Crystal  Theory  Remark  Result
Cl_O in a-InGaZnO<sub>4</sub> (cooling rate 3 K/ps)  DFT (r2SCAN)  a learned potential made the glass; not checked against measurements  width (standard deviation) of the distribution over sites of V_O filling energies (from half a molecule of Cl<sub>2</sub>, charge going from 0 to +1, E<sub>F</sub> = E<sub>CBM</sub>) 0.58 eV; width (standard deviation) of the distribution over sites of V_O filling energies (from half a molecule of Cl<sub>2</sub>, charge going from +2 to +1, E<sub>F</sub> = E<sub>CBM</sub>) 0.72 eV
F on O's site in amorphous In-Ga-Zn oxide (In:Ga:Zn = 1:1:2)  DD-PBE0  a learned potential made the glass; not checked against measurements  width (standard deviation) of the distribution over sites of V_O filling energies (from half a molecule of F<sub>2</sub>, charge going from 0 to +1, E<sub>F</sub> = E<sub>CBM</sub>) 0.38 eV; width (standard deviation) of the distribution over sites of V_O filling energies (from half a molecule of F<sub>2</sub>, charge going from +2 to +1, E<sub>F</sub> = E<sub>CBM</sub>) 0.53 eV
amorphous indium zinc oxide (1:2 In:Zn) with one O replaced by Cl  HSE06 (relaxed in HSE06)  a learned potential made the glass; not checked against measurements; the sites that gave a value needn't be typical  width (standard deviation) of the distribution over sites of V_O filling energies (from half a molecule of Cl<sub>2</sub>, charge going from 0 to +1, E<sub>F</sub> = E<sub>CBM</sub>) 0.46 eV; width (standard deviation) of the distribution over sites of V_O filling energies (from half a molecule of Cl<sub>2</sub>, charge going from +2 to +1, E<sub>F</sub> = E<sub>CBM</sub>) 0.62 eV
substitutional fluorine impurity (F_O) in amorphous In-Ga-Zn-O of composition In:Ga:Zn = 1:1:4  HSE06 (relaxed in HSE06)  a learned potential made the glass; not checked against measurements; the sites that gave a value needn't be typical  width (standard deviation) of the distribution over sites of V_O filling energies (from half a molecule of F<sub>2</sub>, charge going from 0 to +1, E<sub>F</sub> = E<sub>CBM</sub>) 0.30 eV; width (standard deviation) of the distribution over sites of V_O filling energies (from half a molecule of F<sub>2</sub>, charge going from +2 to +1, E<sub>F</sub> = E<sub>CBM</sub>) 0.17 eV
amorphous indium gallium oxide (3:1 In:Ga) with one O replaced by N  hybrid DFT (HSE06)  a learned potential made the glass; not checked against measurements, and a related check on crystals missed  width (standard deviation) of the distribution over sites of V_O filling energies (from half a molecule of N<sub>2</sub>, charge going from +2 to -1, E<sub>F</sub> = E<sub>CBM</sub>) 0.69 eV
amorphous indium gallium oxide (1:2 In:Ga) with one O replaced by N  DD-PBE0  a learned potential made the glass; not checked against measurements, and a related check on crystals missed  width (standard deviation) of the distribution over sites of V_O filling energies (from half a molecule of N<sub>2</sub>, charge going from 0 to -1, E<sub>F</sub> = E<sub>CBM</sub>) 0.72 eV; width (standard deviation) of the distribution over sites of V_O filling energies (from half a molecule of N<sub>2</sub>, charge going from +2 to -1, E<sub>F</sub> = E<sub>CBM</sub>) 0.90 eV
amorphous indium zinc oxide (2:1 In:Zn) with one O replaced by F  DFT (r2SCAN)  a learned potential made the glass; not checked against measurements  width (standard deviation) of the distribution over sites of V_O filling energies (from half a molecule of F<sub>2</sub>, charge going from +2 to +1, E<sub>F</sub> = E<sub>CBM</sub>) 0.57 eV
substitutional chlorine impurity (Cl_O) in amorphous In-Ga-Zn-O of composition In:Ga:Zn = 1:3:6  DFT (r2SCAN)  a learned potential made the glass; not checked against measurements  width (standard deviation) of the distribution over sites of V_O filling energies (from half a molecule of Cl<sub>2</sub>, charge going from 0 to +1, E<sub>F</sub> = E<sub>CBM</sub>) 0.74 eV; width (standard deviation) of the distribution over sites of V_O filling energies (from half a molecule of Cl<sub>2</sub>, charge going from +2 to +1, E<sub>F</sub> = E<sub>CBM</sub>) 0.56 eV
substitutional nitrogen impurity (N_O) in amorphous In-Ga-Zn-O of composition In:Ga:Zn = 2:1:2  hybrid DFT (HSE06)  a learned potential made the glass; not checked against measurements, and a related check on crystals missed  width (standard deviation) of the distribution over sites of V_O filling energies (from half a molecule of N<sub>2</sub>, charge going from 0 to -1, E<sub>F</sub> = E<sub>CBM</sub>) 0.48 eV; width (standard deviation) of the distribution over sites of V_O filling energies (from half a molecule of N<sub>2</sub>, charge going from +2 to -1, E<sub>F</sub> = E<sub>CBM</sub>) 0.79 eV
amorphous indium gallium oxide (2:1 In:Ga) with one O replaced by F  DD-PBE0  a learned potential made the glass; not checked against measurements; the sites that gave a value needn't be typical  width (standard deviation) of the distribution over sites of V_O filling energies (from half a molecule of F<sub>2</sub>, charge going from 0 to +1, E<sub>F</sub> = E<sub>CBM</sub>) 0.24 eV; width (standard deviation) of the distribution over sites of V_O filling energies (from half a molecule of F<sub>2</sub>, charge going from +2 to +1, E<sub>F</sub> = E<sub>CBM</sub>) 0.41 eV
one N atom replacing one O atom in a-Ga<sub>2</sub>O<sub>3</sub>  HISS  a learned potential made the glass; not checked against measurements, and a related check on crystals missed  width (standard deviation) of the distribution over sites of V_O filling energies (from half a molecule of N<sub>2</sub>, charge going from 0 to -1, E<sub>F</sub> = E<sub>CBM</sub>) 0.45 eV; width (standard deviation) of the distribution over sites of V_O filling energies (from half a molecule of N<sub>2</sub>, charge going from +2 to -1, E<sub>F</sub> = E<sub>CBM</sub>) 0.81 eV
amorphous indium gallium oxide (1:1 In:Ga) with one O replaced by Cl  DFT (r2SCAN)  a learned potential made the glass; not checked against measurements  width (standard deviation) of the distribution over sites of V_O filling energies (from half a molecule of Cl<sub>2</sub>, charge going from +2 to +1, E<sub>F</sub> = E<sub>CBM</sub>) 0.71 eV